Calculated properties

[CAM-B3LYP] monoclinic AgKO₂ (space group C2/m) (remark: doubtful: it includes the strain energy of another functional's geometry): energy relative to the Pmmm structure = -4.00 meV/atom
[WC] SnCsI₂Br perovskite (space group P4/mmm) (remark: doubtful: it includes the strain energy of another functional's geometry): energy relative to the Pmmm structure = -25.79 meV/atom